Calculated properties

Crystal  Space group  System  Theory  Result
marcasite FeS2  -  +1.5% uniaxial strain along [001]  HSE06  calculated minimum direct energy gap 2.645 eV
RbAgCl2  P4/mmm  -  PET-OMAD-S (machine-learned potential)  atomic volume 27.2 Å^3/atom